Calculated properties

We ran r2SCAN on Co2F6Hg2O (space group I4_1/amd, #141) and found that its net magnetization is 0.00 Bohr magnetons per atom.

We ran PBE on CCr2N2Ta (space group Amm2, #38) and found that its net magnetization is 0.10 Bohr magnetons per atom.